Calculated properties

[vdW-DF3-opt2] HfGeO4 in P4/nbm: theoretical width of the largest electronic gap close to EF = 3.819 eV, theoretical HOMO-LUMO gap = 3.819 eV
[DD-RSH-CAM] CsICl₆ in R-3m, neutral I vacancy (V_I), 32-atom host supercell (remark: doubtful: the cell's symmetry or starting geometry may have kept it from a lower structure): theoretical width of the largest electronic gap close to EF = 1.677 eV, theoretical HOMO-LUMO gap = 1.677 eV, total magnetization of the cell = 5 μB, largest local magnetic moment (spin contribution) = 0.676 μB
[r2SCANh] In₂GaP₃ in P2₁: theoretical width of the largest electronic gap close to EF = 1.763 eV, theoretical HOMO-LUMO gap = 1.763 eV
[HSE06+D3(BJ)] Ge₂VF₈ in C2/m (remark: doubtful): theoretical width of the largest electronic gap close to EF = 2.704 eV
[HSE06] Ga₃P₂As in Cc: theoretical width of the largest electronic gap close to EF = 2.140 eV, theoretical HOMO-LUMO gap = 2.140 eV
[r2SCAN+rVV10] beta-GaS: theoretical width of the largest electronic gap close to EF = 1.912 eV, theoretical HOMO-LUMO gap = 1.912 eV [measured: band gap 2.5 eV]
[DD-r2SCANH] 3R β-CuCNS in R3m: theoretical width of the largest electronic gap close to EF = 3.930 eV, theoretical HOMO-LUMO gap = 3.930 eV [measured: optical gap 3.6 eV (β, p-type, absorption edge at 345 nm, diffuse reflectance)]
[HSE06] ferroelectric LiTaO₃ in R3c: theoretical width of the largest electronic gap close to EF = 5.415 eV, theoretical HOMO-LUMO gap = 5.415 eV [measured: band gap 4.8 eV]